Computed values

AuF4 (Fdd2)
functional: DFT (r2SCAN)
√⟨u_a²⟩ of Au at 298 K: 0.107 Å
RMS atomic displacement (Au, b axis, 298 K): 0.101 Å
Au c-axis RMS displacement at 298 K: 0.129 Å
√⟨u_a²⟩ of F at 298 K: 0.160 Å
RMS atomic displacement (F, b axis, 298 K): 0.157 Å
F c-axis RMS displacement at 298 K: 0.153 Å

BaGeP2 (I-42d)
functional: r2SCAN+rVV10
Ba c-axis RMS displacement at 298 K: 0.127 Å
rms displacement of Ba perpendicular to c at 298 K: 0.104 Å
Ge c-axis RMS displacement at 298 K: 0.094 Å
rms displacement of Ge perpendicular to c at 298 K: 0.090 Å
P c-axis RMS displacement at 298 K: 0.134 Å
rms displacement of P perpendicular to c at 298 K: 0.093 Å

Cu3MnS2Se2 (C2)
functional: DFT (r2SCAN)
√⟨u_a²⟩ of Se at 298 K: 0.123 Å
RMS atomic displacement (Se, b axis, 298 K): 0.123 Å
Se c-axis RMS displacement at 298 K: 0.122 Å
√⟨u_a²⟩ of S at 298 K: 0.126 Å
RMS atomic displacement (S, b axis, 298 K): 0.125 Å
S c-axis RMS displacement at 298 K: 0.125 Å

Ba2BiInSe5 (Cmc21)
functional: r2SCAN+rVV10
√⟨u_a²⟩ of In at 298 K: 0.102 Å
RMS atomic displacement (In, b axis, 298 K): 0.120 Å
In c-axis RMS displacement at 298 K: 0.113 Å
√⟨u_a²⟩ of Se at 298 K: 0.104 Å
RMS atomic displacement (Se, b axis, 298 K): 0.114 Å
Se c-axis RMS displacement at 298 K: 0.111 Å

CrP2Se6 (R3)
functional: r2SCAN+rVV10
Cr c-axis RMS displacement at 298 K: 0.121 Å
rms displacement of Cr perpendicular to c at 298 K: 0.098 Å
P c-axis RMS displacement at 298 K: 0.115 Å
rms displacement of P perpendicular to c at 298 K: 0.099 Å
Se c-axis RMS displacement at 298 K: 0.131 Å
rms displacement of Se perpendicular to c at 298 K: 0.116 Å

NbP2S6 (P1)
functional: r2SCAN+rVV10
√⟨u_a²⟩ of S at 298 K: 0.107 Å
RMS atomic displacement (S, b axis, 298 K): 0.107 Å
S c-axis RMS displacement at 298 K: 0.121 Å

WO(P2O7) (C2/m)
functional: r2SCAN+rVV10
√⟨u_a²⟩ of W at 298 K: 0.076 Å
RMS atomic displacement (W, b axis, 298 K): 0.056 Å
W c-axis RMS displacement at 298 K: 0.063 Å
√⟨u_a²⟩ of P at 298 K: 0.085 Å
RMS atomic displacement (P, b axis, 298 K): 0.069 Å
P c-axis RMS displacement at 298 K: 0.059 Å

AlLiP2S6 (C2/c)
functional: r2SCAN+rVV10
√⟨u_a²⟩ of P at 298 K: 0.084 Å
RMS atomic displacement (P, b axis, 298 K): 0.084 Å
P c-axis RMS displacement at 298 K: 0.115 Å
√⟨u_a²⟩ of S at 298 K: 0.110 Å
RMS atomic displacement (S, b axis, 298 K): 0.099 Å
S c-axis RMS displacement at 298 K: 0.119 Å

Mn2Se4W (P1)
functional: DFT (r2SCAN)
√⟨u_a²⟩ of Mn at 298 K: 0.097 Å
RMS atomic displacement (Mn, b axis, 298 K): 0.095 Å
Mn c-axis RMS displacement at 298 K: 0.097 Å
√⟨u_a²⟩ of W at 298 K: 0.082 Å
RMS atomic displacement (W, b axis, 298 K): 0.083 Å
W c-axis RMS displacement at 298 K: 0.080 Å

Al2Te6Zn3 (R3)
functional: r2SCAN+rVV10
Zn c-axis RMS displacement at 298 K: 0.126 Å
rms displacement of Zn perpendicular to c at 298 K: 0.126 Å
Al c-axis RMS displacement at 298 K: 0.108 Å
rms displacement of Al perpendicular to c at 298 K: 0.114 Å
Te c-axis RMS displacement at 298 K: 0.105 Å
rms displacement of Te perpendicular to c at 298 K: 0.110 Å

CuGaSTe (I212121)
functional: DFT (r2SCAN)
√⟨u_a²⟩ of Te at 298 K: 0.093 Å
RMS atomic displacement (Te, b axis, 298 K): 0.096 Å
Te c-axis RMS displacement at 298 K: 0.094 Å
√⟨u_a²⟩ of S at 298 K: 0.096 Å
RMS atomic displacement (S, b axis, 298 K): 0.096 Å
S c-axis RMS displacement at 298 K: 0.096 Å

CuF6GaRb (C2)
functional: DFT (r2SCAN)
√⟨u_a²⟩ of Ga at 298 K: 0.107 Å
RMS atomic displacement (Ga, b axis, 298 K): 0.102 Å
Ga c-axis RMS displacement at 298 K: 0.132 Å
√⟨u_a²⟩ of F at 298 K: 0.143 Å
RMS atomic displacement (F, b axis, 298 K): 0.141 Å
F c-axis RMS displacement at 298 K: 0.159 Å